DFT results

Compound	Case	Theory	Remark	Molecular adsorption energy (negative if bound) [eV]
Mo(cht)(CO)2*-decorated amorphous HfO2 (6.7 OH per nm²), made by Mo(cht)(CO)3 → Mo(cht)(CO)2* + CO	H2 adsorbed, 1.19 nm² cell	r2SCAN+rVV10	not checked against measurements; one patch of a glass that a learned potential made; the precursor's own reaction is doubtful; the reference surface relaxed to a lower form	-0.11
TiN(111) with θ(O) = 1 at the next N sites and θ(H) = 1/3 on top of the O	HfCl4 adsorbed on a full inhibitor layer of 3-hexyne (bound by hexyne + H* → C6H11*; 3.1 per nm²), 1.62 nm² cell	r2SCAN+rVV10	not checked against measurements	-0.44
amorphous SiO2 with a methylated surface, used as a model of SiOCH, having 2.8 Si-CH3 and 1.4 OH per square nanometer	bis(N,N'-diisopropylacetamidinato)cobalt adsorbed, 1.45 nm² cell	rev-vdW-DF2//r2SCAN+rVV10	not checked against measurements; one patch of a glass that a learned potential made; the slab may have a lower form	-1.04
Ru(0001) (clean surface)	H2O adsorbed on a full inhibitor layer of octylphosphonic acid (bound by OctPO3H2 → PC8H18O3* + ½ H2; 5.7 per nm²), 1.57 nm² cell	optB88-vdW//r2SCAN+rVV10	r2SCAN+rVV10 missed its lab check on layers' densities and losses; includes a rearrangement of the surface	-0.97
W(110) (clean surface)	MoO2Cl2 adsorbed on a full inhibitor layer of ethanol (bound by EtOH → C2H5O* + ½ H2; 6.7 per nm²), less one molecule per cell,, 1.48 nm² cell	optB88-vdW//r2SCAN+rVV10	not checked against measurements; it binds more strongly between the inhibitors; the adsorbed precursor is ionized, so this holds only at about one per cell; the reference layer relaxed to a lower form	-0.86